Computed values

HfCoBC (space group P4/nmm, tetragonal)
functional: r²SCAN
CIE 1976 lightness: 77
redness (a*): 1
colour coordinate b*: 5
chroma C*: 5